First-principles data

[HSE06 on r2SCAN geometries] amorphous indium-zinc oxide (1:2 In:Zn), O atom (of a hydroxyl; neighbours Zn at 2.03 Å (which has 4 O), In at 2.20 Å (6 O); H at 0.985 Å; 0.99 Å from the defect) at interstitial H (charge -1; as a hydroxyl; nearest metals Zn at 2.4 Å, In at 2.4 Å, In at 2.8 Å, Zn at 3.0 Å and In at 3.0 Å) (remark: such values missed their lab check; a learned potential made the glass; it may ionize in a larger cell; metals trap two of the electrons, and in HSE06 such forms are almost never as stable as charge +1; the sign means little, as η is near 1): NQCC C_Q for ¹⁷O = 6.02 MHz, quadrupolar asymmetry parameter η_Q = 0.89
[ωB97M-V//ωB97X-D3(BJ)] gas-phase fragmentation [CoOI]⁺ (rearranged structure) → O⁺ + CoI (remark: not checked against measurements; unsure, as CCSD(T) disagrees): energy of dissociation at 0 K = 8.33 eV
[r²SCAN] alpha-SnO, H–H complex (Hᵢ–Hᵢ), charge 0 (remark: such values missed their lab check, which had only other elements): initial-state Sn 3d BE shift vs. pristine bulk (one atom at 2.7 Å from the defect center, lower-valued of 2 distinct environments there) = -0.20 eV, average initial-state Sn 3d core-level shift (CLS, binding-energy scale) from pristine bulk for 4 atoms in the shell 2.7 Å from the defect center, higher in value of the shell's 2 environments = -0.03 eV, Sn 3d XPS binding energy shift from the pristine host (initial-state approximation, one atom 2.8 Å away from the defect center) = 0.06 eV, Sn 3d core-electron binding energy shift ΔCEBE referenced to defect-free bulk (initial-state model, mean of 2 atoms at a distance of 4.7 Å from the defect centre) = -0.04 eV
[ωB97M-V//ωB97X-D3(BJ)] gas-phase CFCl fragmenting into CCl and atomic fluorine (remark: not checked against measurements): dissociation energy at 0 K = 5.02 eV
[HSE] zinc-blende GeSi (space group F4̄3m, no. 216), substitutional B on the Ge site (BGe), ordered model, charge -1: diagonal element of the isotropic on-site force-constant matrix of B = 13.0 eV/Å²
[CCSD(T)//ωB97X-D3(BJ)] gas-phase dissociative ionization e⁻ + TeCl(NEtMe) → Te(NEtMe)⁺ + Cl + 2 e⁻ (remark: not checked against measurements; a ground state's spin is unsure): thermochemical onset at 0 K = 9.99 eV
[scalar-relativistic PBE0] an isolated pair of neutral Cd and I atoms, lowest electronic state found, classical scattering by the repulsive part of the potential, by centre-of-mass energy (remark: not checked against measurements): transport cross-section σ_tr at E = 100 eV = 5.54 Å², transport cross-section σ_tr at E = 300 eV = 3.62 Å², transport cross-section σ_tr at E = 1000 eV = 2.06 Å², transport cross-section σ_tr at E = 3000 eV = 1.11 Å²
[r2SCAN + T-matrix and Boltzmann transport] GaN, interstitial Al atom (Alᵢ), charge +3, no free-carrier scattering, 1e20 defects/cm³ (remark: this method missed its lab check on dopants that give free carriers; the defect's scattering is probably a little low): lattice thermal conductivity perpendicular to the c axis at 300 K = 77.3 W m⁻¹ K⁻¹, lattice thermal conductivity along the c axis at 300 K = 75.4 W m⁻¹ K⁻¹
[B3LYP-D4/C-PCM] fourth transition state in the aqueous cleavage of the Ge-O bond of Ge(OH)2F-OSiH3 (a cluster model of SiGe's oxide) by F⁻, 3 further explicit waters, etchant at 1 mol/L, associative path; at this point: Ge-O breaks: Ge–O(leaving group) distance = 2.553 Å, imag. freq. (abs. value) = 53 cm-1
[r2SCAN+rVV10] clean TiN(100), reaction Mo(NtBu)2(NMe2)2 → Mo(NtBu)2(NMe2)* + NMe2* (Mo(NtBu)2(NMe2)2 = bis(tert-butylimido)bis(dimethylamido)molybdenum) at a full inhibitor layer of ethanol (bound by EtOH → C2H5O* + ½ H2; 6.7 per nm²), less one molecule per cell,, 1.78 nm² cell: Bader charge of the reacting Ti atom at the transition state = 1.97 e, Bader charge of the reacting Mo atom at the transition state = 2.09 e, Bader charge of the reacting N atom at the transition state = -1.14 e
[r2SCAN + harmonic transition-state theory] a regular O atom near the interface of amorphous SiO2 on amorphous InGaZnO4 (model 2), 2.3 Å into the amorphous InGaZnO4 from interface 1, total charge +1, reaction: O-H → H on another O, sought towards the channel's middle (remark: one path at one site in one model; only H's modes are counted; no tunnelling; not checked against measurements): factor by which the forward reaction is faster with hydrogen than with deuterium at 125 °C = 3.3, factor by which the forward reaction is faster with hydrogen than with deuterium at 400 °C = 2.1, hydrogen/deuterium rate ratio of the back reaction at 125 °C = 3.7, hydrogen/deuterium rate ratio of the back reaction at 400 °C = 2.4
[r2SCAN (VASP)] Si (space group P6₃/mmc, no. 194), C_Si at the (0001) I3 (T2) stacking fault, charge 0 (remark: not checked against measurements): ΔE_seg (site adjacent to the fault plane, nearest position, negative = segregation favored) = -0.021 eV, segregation energy at the lowest-energy site near the fault (negative = bound) = -0.055 eV, Δγ per 1% of sites (dilute random solution estimate) = 1.5 mJ/m²